Computed values

the gas-phase dissociative electron attachment e⁻ + Nb(OMe) → Nb + OCH3⁻ was studied in r2SCAN-D4//ωB97X-D3(BJ) (remark: not checked against measurements), where its thermochemical threshold at 0 K equals 2.69 eV.